Formula & Space group & Method & Result \\
\hline
C$_{2}$H$_{4}$O$_{6}$P$_{2}$Sn$_{2}$ & P2$_{1}$/c, No. 14 & r²SCAN+rVV10 & mean Sn Bader volume 24.4 Å³; mean H Bader volume 6.0 Å³; mean C Bader volume 10.5 Å³; mean P Bader volume 3.4 Å³; mean O Bader volume 15.7 Å³ \\
BaCaSc$_{2}$F$_{10}$ & I4/mmm, No. 139 & DFT (r2SCAN) & mean Ba Bader volume 22.5 Å³; mean Ca Bader volume 10.9 Å³; mean Sc Bader volume 8.0 Å³; mean F Bader volume 12.3 Å³ \\
C$_{5}$H$_{8}$O$_{3}$S$_{2}$ & P2$_{1}$/c, No. 14 & r²SCAN+rVV10 & mean C Bader volume 8.0 Å³; mean H Bader volume 5.7 Å³; mean O Bader volume 16.0 Å³; mean S Bader volume 27.8 Å³ \\
Ca2PdN & Cmcm & DFT (r2SCAN) & mean Ca Bader volume 13.6 Å³; mean Pd Bader volume 28.5 Å³; mean N Bader volume 20.0 Å³ \\